Calculated properties

formula & symmetry & case & theory & remark & average volume per atom [Å³ per atom] \\
\hline
orthorhombic MnFe11Pt2Pd2 & Amm2, No. 38 & -0.8% biaxial strain in the (100) plane & DFT-PBEsol & - & 12.4 \\
FeSi-type chromium monogermanide & - & -1.5% uniaxial strain along [111] & DFT (r2SCAN) & doubtful & 13.8 \\